First-principles data

| compound | space group | system | method | remark | result |
|---|---|---|---|---|---|
| In$_{4}$GeS$_{3}$ | I4/mmm | - | BEEF-vdW | doubtful: it includes the strain energy of another functional's geometry | ΔH$_{f}$ -0.33 eV atom⁻¹ |
| Sc$_{3}$PtZn$_{3}$Si$_{2}$(10$\bar{1}$0) surface | P$\bar{6}$2m | d$_{slab}$ = 11.3 Å | PBEsol | - | surface formation energy 1.73 J/m² |
| CaCuSb | P6$_{3}$/mmc | - | PBEsol | - | density of electronic states g(E) within roughly 0.4 eV on either side of the Fermi level 0.173 states/eV per atom |
| Ca2HgBr6 | C2/m | neutral Hg interstitial, 27-atom cell, from the pure elements | LDA | doubtful: it includes the strain energy of another functional's geometry | E$_{f}$ 0.64 eV |